Simulation summary

| Crystal | System | Functional | Remark | Average length of the bonds undergoing the stretching vibration [Å] |
|---|---|---|---|---|
| amorphous SiO$_{2}$ slab bearing 4.1 OH per square nanometer of surface | band of the O-H stretch of OH bonded to Si (one mode per cell) at the reacting site after the step O-H* + O-HfI3* → (O)2HfI2* + HI (earlier: HfI4 binds at O-H and loses I as HI), A$_{cell}$ = 1.5 nm² | rev-vdW-DF2 | one small patch, and a learned potential made the glass; the product may have lower forms | 0.973 |